We ran DFT-r2SCAN on rhombohedral MgHgS₂ (R3m, no. 160) (-3% biaxial strain in the (0001) plane) and found that its calculated smallest direct gap is 1.166 eV.

When orthorhombic Al₄PSb₃ (Pmm2, no. 25) is calculated with PBE0, the calculated smallest direct gap is 1.990 eV.